Within PBEsol+D3(BJ), C5N4 (space group R3c) (+3% equibiaxial strain in (11-20), other strain components zero) is found to have a computed min. direct gap of 6.068 eV.

Within AK13, C32H22CuN8O4S4 (space group P1) (2 GPa) is found to have a highest spin moment of any atom of 0.370 μB.

Zr2CoAs2 (zirconium cobalt arsenide) (space group P6_3/mmc) was studied in PET-OMat-S (machine-learned potential), where its ΔHf equals -0.93 eV atom⁻¹.

When As2O3 (cubic, Fd-3m) is measured, the density is 3.87 g/cm³. arsenic trioxide (space group P-42_1c) was studied in r2SCAN meta-GGA, where its mass density equals 4.013 g/cm3, its mean nearest-neighbour distance equals 1.804 Å, its lattice parameter a equals 7.961 Å, its c-axis length equals 5.168 Å and its As-site bond length averaged over the 5 nearest neighbours equals 2.237 Å.

CoCaOS (space group Cmc2_1) was studied in HSE06 hybrid DFT, where its computed electronic band gap equals 3.19 eV.

TiV3Co4Ge4 (titanium vanadium cobalt germanide) (space group Pm) was studied in HSE06 hybrid DFT, where its near-Fermi-level density of states (DOS, window half-width ≈ 0.4 eV) equals 0.381 states/eV per atom.

HfPtS4 (hafnium platinum sulfide) (space group P1) (3 GPa) was studied in rev-vdW-DF2 (remark: doubtful), where its electron band mass equals 0.65 m0.

Within DFT (PBEsol), bismuth tungstate (space group C2/m) (-3% equibiaxial strain in (100), other strain components zero) is found to have a computed electronic band gap of 1.82 eV.

Cd5BeS4Te2 (space group P3m1) was studied in DFT (PBEsol), where its V/N equals 25.8 Å³/atom.

ZrCaSeO6 (space group P312) (+1.6% equibiaxial strain in (11-20)) was studied in HSE06 hybrid DFT, where its V/N equals 13.2 Å³/atom.

intermetallic Sc2Pd2Pb (space group P4/mbm) (+3% equibiaxial strain in (110)) was studied in r2SCAN meta-GGA (remark: doubtful), where its E(ε) − E(0) equals 14.69 meV/atom.

intermetallic WIrCo2 (space group Cmcm) (+0.8% equibiaxial strain in (010)) was studied in r2SCAN meta-GGA, where its near-Fermi-level density of states (DOS, window half-width ≈ 0.2 eV) equals 0.488 states/eV per atom, its spin polarization around the Fermi energy equals 13.56 % and its highest spin moment of any atom equals 0.994 μB.